First-principles data

DFT-r2SCAN run on Fe₂RhPt in I4/mmm finished: total magnetic moment per atom = 0.00 μB/atom
DFT-r2SCAN run on K₂Fe₂PdO₅ in R32 finished: total magnetic moment per atom = 0.00 μB/atom
DFT-r2SCAN run on Ba₂IBrF₂ in P4mm finished: total magnetic moment per atom = 0.00 μB/atom
DFT-r2SCAN run on Zr₂CoSb₂ in Pn3̄m finished: total magnetic moment per atom = 0.00 μB/atom
DFT-PBE run on ThCo₅ in P6/mmm finished: total magnetic moment per atom = 1.04 μB/atom; vs measured: saturation moment per atom = 0.783 μB (0 K)
r2SCAN+rVV10 run on Na4LiI5 in Immm finished: total magnetic moment per atom = 0.00 μB/atom
DFT-PBEsol run on NbRuAs in F4̄3m finished: total magnetic moment per atom = 0.00 μB/atom
r2SCAN+U run on Lu₂CoRuO₆ in P2₁/m finished: total magnetic moment per atom = 0.00 μB/atom